Simulation summary

Within PBEsol+U+V, Sr5V3O13 (space group P63/m) (element: V) is found to have a mean U by linear response of 6.21 eV, a mean V to the ligands by linear response of 1.87 eV and a d share of the valence-band top by PBEsol+U+V of 0.00 %.
La7C54 (space group P-31m) was studied in r2SCAN+rVV10, where its density equals 3.94 g/cm³, its energy above competing phases equals 24 meV/atom, its cohesive energy equals 7.42 eV/atom and its states at Fermi level equals 0.19 per eV per atom.
Within HSE06, MgCdBe2S4 (space group Pc) is found to have a theoretical band gap of 4.08 eV.
Within r²SCAN, Mg9MnO10(110) (space group Cmmm) is found to have a surface energy of 1.26 J/m2.
Cu5CdSi8O20(OH)4 (space group P-1) was studied in r2SCAN+U+rVV10, where its density equals 3.79 g/cm³ and its energy above competing phases equals 24 meV/atom.
Within HSEsol, CuMgBeAlS4 (space group Pc) is found to have a theoretical least direct gap of 4.04 eV, a density of 2.91 g/cm³ and an energy above competing phases of 34 meV/atom.
AgCu2TaTe4(102) (space group P-42m) was studied in r²SCAN, where its surface energy equals 0.48 J/m2.
Cs2Cu2SnS4 (space group Ibam) was studied in r2SCAN+rVV10, where its density equals 4.68 g/cm³ and its cohesive energy equals 3.68 eV/atom.